Computed values

rev-vdW-DF2 run on the reaction Mo(NH3)Cl3* → Mo(NH2)Cl3* + H* on Mo/N-terminated β-Mo2N(001) finished: N-H separation at the saddle point for the dissociating bond = 1.30 Å, transition-state imaginary-mode wavenumber with immobile slab atoms, sign dropped = 1050 cm^-1, transition-state net Bader charge of the adsorbate = -1.01 e, ZPE(TS) − ZPE(reactant state) = -0.17 eV